First-principles data

InGa2Sn3 (Pn-3m, #224) | DFT-r2SCAN | colour CIELAB (L*) 90 | colour CIELAB (a*) 2 | colour CIELAB (b*) 3 | colour CIELAB (C*) 3
Sc4P3S (Pm-3m) | DFT-r2SCAN | colour CIELAB (L*) 65 | colour CIELAB (a*) -2 | colour CIELAB (b*) -2 | colour CIELAB (C*) 3
AgGe3Te4 (Pm, #6) | r2SCAN+rVV10 | colour CIELAB (L*) 83 | colour CIELAB (a*) 2 | colour CIELAB (b*) -3 | colour CIELAB (C*) 3
Mg5In2Ga (I4/mmm) | DFT-r2SCAN | colour CIELAB (L*) 93 | colour CIELAB (a*) 0.00 | colour CIELAB (b*) 0.00 | colour CIELAB (C*) 0.00
Nb4AlC3 MAX phase | DFT-r2SCAN | colour CIELAB (L*) 80 | colour CIELAB (a*) 1 | colour CIELAB (b*) 1 | colour CIELAB (C*) 1
SrAg4P2 (R-3m) | DFT-r2SCAN | colour CIELAB (L*) 74 | colour CIELAB (a*) 0.00 | colour CIELAB (b*) 4 | colour CIELAB (C*) 4
Nb5W2Mo5 (C2/m) | DFT-r2SCAN | colour CIELAB (L*) 81 | colour CIELAB (a*) 2 | colour CIELAB (b*) -2 | colour CIELAB (C*) 2
CrMnRhGe (F-43m, #216) | DFT-r2SCAN | colour CIELAB (L*) 73 | colour CIELAB (a*) 2 | colour CIELAB (b*) 1 | colour CIELAB (C*) 2
Sc2RuPt (P4/mmm) | DFT-r2SCAN | colour CIELAB (L*) 76 | colour CIELAB (a*) 6 | colour CIELAB (b*) 13 | colour CIELAB (C*) 14
ZrRhCu (Cmcm, #63) | DFT-r2SCAN | colour CIELAB (L*) 78 | colour CIELAB (a*) 1 | colour CIELAB (b*) 1 | colour CIELAB (C*) 2
BaAu2Al (P63/mmc, #194) | DFT-r2SCAN | colour CIELAB (L*) 82 | colour CIELAB (a*) -7 | colour CIELAB (b*) 17 | colour CIELAB (C*) 18
SrMg2Zn3 (Cmcm) | DFT-r2SCAN | colour CIELAB (L*) 88 | colour CIELAB (a*) -1 | colour CIELAB (b*) 0.00 | colour CIELAB (C*) 1